Calculated properties

crystal & space group & method & result \\
\hline
orthorhombic RbCu2I3 & Cmcm, #63 & r2SCAN+rVV10 & average volume per atom 33.0 Å³ per atom \\
tetragonal Lu5Pd2Bi & I4/mcm, #140 & r²SCAN & average volume per atom 24.3 Å³ per atom \\
tetragonal NpOI & P4/nmm, #129 & r²SCAN & cohesive energy per atom 5.55 eV/atom \\
Si: the Si(001) surface with 2 Cl and 2 Ge added, structure 318636 & - & PBEsol & relative energy (starting structure = 0) -1.19 eV \\